First-principles data

We ran r²SCAN+rVV10 on Fr2PtCl6 (Fm-3m, no. 225) and found that its electric field gradient V$_{zz}$ at Fr is 0.00 ×10²¹ V/m², its electric field gradient V$_{zz}$ at Pt is 0.00 ×10²¹ V/m², its electric field gradient V$_{zz}$ at Cl is 27.4 ×10²¹ V/m², its asymmetry parameter of the electric field gradient at Cl is 0.00, its abs(C$_Q$) for Cl is 54.1 MHz and its highest NQR transition frequency for Cl is 27.0 MHz. When NbVP (Pnma, #62) is calculated with r2SCAN, the ρλ product along the least favorable axis is 14.9 ×10⁻¹⁶ Ω m². We ran r2SCAN on Y$_2$Co$_3$NiGe$_4$ (P$\bar{4}$m2, #115) and found that its mean Bader charge on yttrium atoms is 1.75 e, its mean Bader charge on cobalt atoms is -0.49 e, its mean Bader charge on nickel atoms is -0.40 e and its mean Bader charge on germanium atoms is -0.41 e. When BaMgPt$_2$Ga (I$\bar{4}$m2, #119) is calculated with r2SCAN, the unscreened Drude plasma frequency ħω_p is 4.68 eV, the minimum Drude plasma frequency over polarization directions is 4.22 eV, the position of the lowest plasmon resonance is 11.49 eV, the Q$_{LSP}$ (−ε′/ε″) at 633 nm is 0.52, the solar absorptivity of the opaque material is 39 % and the daylight transmittance of a 10 nm film is 39 %. When Mn$_7$V$_5$O$_{16}$ (P2$_1$/c, #14) is calculated with r²SCAN+U, the electron DOS mass m$_{de}$ is 2.3 m₀, the conduction band effective density of states N$_c$ at 300 K is 8.7e+19 cm^-3, the energy separation to the next conduction band of the same spin is 0.12 eV, the effective hole mass is 10 m₀, the hole density-of-states effective mass is 8.0 m₀ and the 300 K effective density of valence-band states N$_V$ is 5.7e+20 cm^-3. When PbH$_2$F$_6$ (C2/c, #15) is calculated with r²SCAN+rVV10, the per-atom electron population of the occupied Pb(6s) states is 0.8, the VBM-referenced center of mass of the occupied Pb 6s partial DOS is -6.03 eV, the per-atom electron population of the occupied Pb(6p) states is 0.7, the VBM-referenced center of mass of the occupied Pb 6p partial DOS is -2.84 eV, the per-atom electron population of the occupied H(1s) states is 0.3 and the VBM-referenced center of mass of the occupied H 1s partial DOS is -5.05 eV. We ran r²SCAN+U on CsNiP$_3$O$_9$ (R3, #146) and found that its E_above_hull is 0.0 meV per atom and its volumetric mass density is 3.16 g cm⁻³. We ran r²SCAN+rVV10 shifted to the HSE06 gap on Y$_2$AtCl$_2$ (C2/m, #12) and found that its refractive index n (λ → ∞) is 2.84, its high-frequency dielectric constant ε$_∞$ is 8.06, its real part of the complex refractive index at 589 nm is 2.20, its static electronic birefringence is 0.285, its refractive-index anisotropy at 589 nm is 1.955 and its threshold energy for direct absorption of 1 per micrometer is 1.33 eV. When Tl4Sc3NpSe8 (R-3m) is calculated with r²SCAN+rVV10, the V/N is 26.8 Å³ per atom. When Sr$_2$MgAg$_2$ (C2/m, #12) is calculated with r2SCAN, the unscreened Drude plasma frequency ħω_p is 3.57 eV, the minimum Drude plasma frequency over polarization directions is 3.35 eV, the position of the lowest plasmon resonance is 4.40 eV, the transparency bandwidth above the plasmon resonance is 0.00 eV, the Q$_{LSP}$ (−ε′/ε″) at 633 nm is 1.4 and the solar absorptivity of the opaque material is 25 %. When Tc8N (P-3m1) is calculated with r2SCAN, the real part of the dielectric function at 633 nm is 6.5 and the imaginary part of the dielectric function at 633 nm is 34. When Cu$_3$ZnGa (Cmcm, #63) is calculated with r2SCAN, the electric field gradient V$_{zz}$ at Zn is -3.30 ×10²¹ V/m², the asymmetry parameter of the electric field gradient at Zn is 0.08, the abs(C$_Q$) for Zn is 9.74 MHz, the highest NQR transition frequency for Zn is 2.92 MHz, the electric field gradient V$_{zz}$ at Ga is -4.00 ×10²¹ V/m² and the asymmetry parameter of the electric field gradient at Ga is 0.22.